1. rhombohedral RuZrN2 [R-3m, #166], (11-20) face, 4.9 Å film: rev-vdW-DF2 vacuum work function 4.35 eV
2. orthorhombic AgCuAu2Na12O8 [Amm2, #38]: PBE conduction-band effective mass 1.03 m_e
3. wurtzite-derived MgGeN2, (100) face, 13.7 Å film: LDA EA 3.51 eV
4. trigonal Ti3CN2 [P-3m1, #164], neutral nitrogen on the carbon site (NC), 24-atom cell, from the pure elements: PET-OMat-S (machine-learned potential) formation enthalpy -1.72 eV
5. orthorhombic Ni5CoFePt [Immm, #71]: PBEsol density of states N(E) averaged over approximately EF ± 0.4 eV 1.141 states/eV per atom, DOS spin polarization near EF -58.06 %, largest atomic spin magnetic moment 2.906 μ_B, energy of mixing ΔE_mix (reference states: PtFeNi6 and PtFeCo6, both in space group Fm-3m) 2.261 meV atom⁻¹
6. monoclinic Bi2Sb2Se3Te3 [Cm, #8]: PBE frequency of the lowest Γ-point optical mode (negative values denote imaginary frequencies) 29.78 cm^-1
7. monoclinic MoWSe3Te [C2/m, #12], sheet, 1 layer: rev-vdW-DF2 directionally averaged hole effective mass (harmonic mean) 0.591 m_e
8. CrOCl, substitutional selenium impurity at the chlorine site (SeCl) in a sheet, 25% Se: PBE (remark: doubtful) vacuum work function 5.33 eV
9. trigonal TaZr3Hf2N6 [P3m1, #156], substitutional niobium impurity at the hafnium site (NbHf) (site 2 of 2), 25% Nb: PBE density of states N(E) averaged over approximately EF ± 0.4 eV 0.330 states/eV per atom
10. ZnPd, (101) film, about 9 Å thick, with Hg for the outermost Zn: LDA vacuum work function 4.61 eV
11. orthorhombic MoWNb2S8 [Pmm2, #25], neutral niobium monovacancy (VNb) (site 2 of 2), 24-atom cell, from the pure elements: r²SCAN+rVV10 formation enthalpy 6.01 eV
12. HfTi2 [C2/m], (110) surface, 5.7 Å film: PBE (remark: doubtful: it includes the strain energy of another functional's geometry) specific surface energy 1.88 J m⁻²
13. monoclinic NbMn3Li2O8 [C2/m, #12]: PBE largest atomic spin magnetic moment 3.542 μ_B
14. Ru [Fm-3m], (110) surface, 5.3 Å film: PBEsol specific surface energy 3.26 J m⁻²
15. tetragonal ordered Ge0.5Si2.5N4 [I-4, #82], neutral nitrogen monovacancy (VN) (next to 3 Si), 28-atom cell: PBE+D3 total spin magnetic moment of the cell 1 μ_B, largest atomic spin magnetic moment 0.460 μ_B
16. monoclinic ordered Ge0.4Si0.6 [Cm, #8], substitutional arsenic impurity at the silicon site (AsSi) (site 4 of 6), 1 in 18: PBE substitution energy 0.57 eV
17. VMo3N4 [P63/mmc]: PBEsol cell volume per atom 9.5 Å^3/atom
18. trigonal MgSiAs2 [P3m1, #156], (11-20) face, 10.1 Å film: PBEsol specific surface energy 0.31 J m⁻²
19. MgSn2Br6 [P-31m], (10-10) surface, 18.5 Å film: PBEsol valence band maximum below the vacuum level 5.85 eV
20. cubic Se [Pm-3m, #221]: PBEsol density of states N(E) averaged over approximately EF ± 0.4 eV 0.495 states/eV per atom
21. YAl2N3 [P-3m1], (10-10) surface, 13.4 Å film: PBE EA 1.94 eV
22. löllingite-type RuAs2, neutral nitrogen interstitial (N_i), 24-atom cell: PBEsol (remark: doubtful: the moment doesn't fit the electron count, so bands are partly filled on this k-mesh) total spin magnetic moment of the cell 0.757 μ_B, largest atomic spin magnetic moment 0.170 μ_B
23. AlN, neutral nitrogen monovacancy (VN) in a sheet, 32-atom cell, N-rich: PET-OMat-S (machine-learned potential) formation enthalpy 3.91 eV
24. HfTa4C5 [C2/m], neutral Hf-on-Ta antisite (site 1 of 2), 30-atom cell: PBEsol density of states N(E) averaged over approximately EF ± 0.4 eV 0.279 states/eV per atom